Computed values

1. H interstitial near the amorphous Al$_2$O$_3$/amorphous InGaZn$_4$O$_7$ interface, depth of 4.4 Å in amorphous InGaZn$_4$O$_7$ from interface 2, 1 O neighbor(s) in charge state +1, 1 In and 1 Zn neighbor(s) in charge state -1: HISS (remark: one site in one model; one charge is only metastable; the glass itself may hold the carrier; its depth differs with its charge; the same calculation in HSE06 missed its lab check) (+1/-1) charge transition level above the VBM of amorphous InGaZn$_4$O$_7$ 3.71 eV
2. complex of one oxygen vacancy and 2 hydrogen atoms near the a-HfO$_2$/a-InGaZn$_4$O$_7$ interface, 0.2 Å deep in a-HfO$_2$, measured from interface 1: HISS (remark: one site in one model; one charge is only metastable; a nearby site is lower; a lower state of another sort isn't counted; includes a wider rearrangement of the stack; the same calculation in HSE06 missed its lab check) (+2/+1) charge transition level above the VBM of amorphous InGaZn$_4$O$_7$ 6.92 eV, (+2/0) charge transition level above the VBM of amorphous InGaZn$_4$O$_7$ 4.33 eV